MnFe3Pb4 (space group R3) by r2SCAN meta-GGA → net magnetic moment μ 1.45 μB per atom